Within ωB97X-D3(BJ), the transition state for conversion of TaF5 and PH3 into Ta(PH2)F4 and HF by homogeneous vapor-phase protonolysis (on the S = 0 spin surface) is found to have a breaking Ta–F bond length of 2.19 angstrom, a Mayer bond order for the Ta-F bond being cleaved of 0.42, a breaking H–P bond length of 1.74 angstrom, a Mayer bond order for the H-P bond being cleaved of 0.46, an incipient Ta–P bond distance of 2.60 angstrom and a MBO of the forming Ta–P bond of 0.79.

the pre-reaction complex of the gas-phase protolysis TaF5 + CH3CH2OH → Ta(CH3CH2O)F4 + HF (singlet spin state) was studied in ωB97X-D3(BJ), where its tantalum–fluorine distance for the bond that the reaction cleaves equals 1.89 angstrom, its Mayer bond index of the Ta-F bond that the reaction cleaves equals 0.97, its hydrogen–oxygen distance for the bond that the reaction cleaves equals 0.97 angstrom, its Mayer bond index of the H-O bond that the reaction cleaves equals 0.94, its d(Ta–O) for the bond formed by the reaction equals 2.23 angstrom and its Ta–O Mayer BO (bond made in the reaction) equals 0.38.